Computed values

vdW-DF3-opt2 predicts that tetragonal LiBiO2 (space group P4/nmm) has a density ρ of 7.39 g cm⁻³ and a formation energy with respect to competing phases of 40 meV per atom.
r2SCAN predicts that tetragonal Y4TiN5 (space group I4/mmm) has a density ρ of 5.76 g cm⁻³, a formation energy with respect to competing phases of 120 meV per atom, a cohesive energy of 6.35 eV per atom and a DOS at the Fermi level of 0.17 per eV per atom.